{"formula": "baddeleyite-type hafnium oxide", "case": "P_Hf defect, charge 0, spin 1/2, about C1 symmetry, nucleus: O with 3 Hf at 2.06 to 2.16 Å, 2.76 Å from the atom with the most spin", "xc": "PBEsol on HSE06 geometries", "remark": "this charge is never the stable one", "isotropic ¹⁷O hyperfine coupling a [MHz]": -12.5, "axial ¹⁷O hyperfine coupling b (A∥ = a + 2b) [MHz]": -4.28, "quadrupole coupling eQVzz/h of ¹⁷O [MHz]": -1.02, "net spin on the atom (in its Voronoi cell) [electrons]": 0.034}
{"formula": "quartz (silica)", "sg": "#154", "case": "As_Si–V_O center, charge 0, spin 1/2, about C1 symmetry, nucleus: O with 2 Si at 1.62 Å, 1.62 Å from the atom with the most spin, the higher in isotropic coupling's size of 2 such", "xc": "r²SCAN on HSE06 geometries", "remark": "in a test radical the isotropic part was over 25% off the all-electron value", "isotropic ¹⁷O hyperfine coupling a [MHz]": -64.8, "axial ¹⁷O hyperfine coupling b (A∥ = a + 2b) [MHz]": -11.3}